First-principles data

Task: estimate the HSE06 result for Ga substituting for Au in Au2Pd3Sn2 (C2/m) (1 in 8).
Answer: DOS within ~0.4 eV of EF 0.276 states/eV per atom

Task: estimate the r2SCAN result for a neutral F interstitial in Sn6GeSi5 (Pm) (24-atom cell, from the pure elements).
Answer: formation energy E_f -2.21 eV

Q: What does HSE06 give for the (001) surface plane of tetragonal WNb2 (I4/mmm, No. 139) (thickness t = 4.9 Å) (remark: doubtful: it includes the strain energy of another functional's geometry)?
A: The surface energy σ is 2.64 J/m².

Task: estimate the SevenNet-0 (machine-learned potential) result for the (010) surface plane of orthorhombic Mo6NbTaTi (Fmm2, No. 42) (thickness t = 13.3 Å).
Answer: surface energy σ 2.66 J/m²

Task: estimate the PBEsol+DMFT result for Li substituting for Mn in Mn2Fe9Pt (P2/m) (1 in 6).
Answer: largest screened d-shell local moment in the paramagnetic phase 2.282 μ_B and largest instantaneous d-electron local moment 2.874 μ_B

Q: What does r2SCAN give for W substituting for Ti (next to 8 Al and 4 Ti) in Ti3AgAl4 (P2/m) (8.33% W)?
A: The DOS within ~0.4 eV of EF is 0.625 states/eV per atom.

Q: What does LDA give for orthorhombic In7As5Sb2 (Immm, No. 71)?
A: The DOS within ~0.4 eV of EF is 0.535 states/eV per atom.

Q: What does PBEsol give for the (0001) surface plane of C40 TaGe2 (thickness t = 6.7 Å)?
A: The surface energy σ is 2.04 J/m².